Calculated properties

| Compound | Case | Functional | Remark | ¹¹B isotropic HFCC [MHz] | ¹¹B anisotropic hyperfine constant b (A∥ = a + 2b) [MHz] |
|---|---|---|---|---|---|
| c-boron nitride | Mg-for-B substitution neighboring a Si-for-B substitution, charge +1, spin 1/2, about Cs symmetry, nucleus: B with 4 N at 1.53 to 1.56 Å, 1.53 Å from the atom with the most spin, mean of 2 alike | HSE06 | in a test radical the isotropic part was over 25% off the all-electron value | -19.2 | 1.70 |